PBE gives a neutral vacant Si site (site 1 of 2) in ordered Ge0.25Si0.75O2 in Immm (supercell size: 36 atoms) an average nearest-neighbor outward relaxation at the defect site of 0.131 angstrom and a maximum displacement of a host atom from its unrelaxed position of 0.135 angstrom.
r²SCAN predicts that a neutral vacant O site (site 1 of 2) in NaLaW2O8 in C2 (supercell size: 24 atoms) has an average nearest-neighbor outward relaxation at the defect site of 0.036 angstrom and a maximum displacement of a host atom from its unrelaxed position of 0.180 angstrom.
PBE predicts that a neutral vacant Fe site in Sc2BiFeO6 in R3 (supercell size: 40 atoms) has an average nearest-neighbor outward relaxation at the defect site of 0.332 angstrom and a maximum displacement of a host atom from its unrelaxed position of 0.362 angstrom.
LDA predicts that a neutral vacant O site (site 1 of 5) in Mn2SnMoO7 in Cm (supercell size: 33 atoms) has an average nearest-neighbor outward relaxation at the defect site of -0.183 angstrom and a maximum displacement of a host atom from its unrelaxed position of 0.735 angstrom.